DFT results

crystal; symmetry; method; imaginary part of the interband dielectric function averaged over 800–2500 nm; ⟨σ_abs⟩/V over the 700–1350 nm band for a small sphere in H₂O [μm² per μm³]; ⟨σ_abs⟩/V over the 400–700 nm band for a small sphere in H₂O [μm² per μm³]
Nb4C3; Pm-3m; r²SCAN; 34.3; 6.6; 12.4
CaNiAs; P-6m2; r²SCAN; 13.3; 5.4; 33.8
CaRu2Ge2; I4/mmm; r²SCAN; 27.8; 7.0; 16.1
SrCa3Pt; I4mm; r²SCAN; 38.5; 5.6; 58.2
ScNbC2; R-3m; r²SCAN; 27.4; 6.1; 16.7
LiMg; Fd-3m; r²SCAN; 29.8; 4.6; 12.4
YCI; C2/m; r2SCAN+rVV10; 8.5; 14.9; 16.3
NbMoSeS2; P2_1/m; r²SCAN; 10.4; 5.1; 8.9
LiMg2Pt; Fm-3m; r²SCAN; 27.8; 2.6; 34.9
MgIr6; R-3; r²SCAN; 90.0; 2.1; 7.6
LiPtIn2; Fm-3m; r²SCAN; 9.3; 7.8; 17.7
Pd4Pt5In2Sn; P4/mmm; r²SCAN; 33.3; 3.4; 12.6
Mg2PtSi; P63/mmc; r²SCAN; 8.4; 6.2; 13.8